Computed values

1. WRu₃Si₂ [No. 123], (110) surface, slab: large: RPBE adsorption energy of CO by RPBE -1.496 eV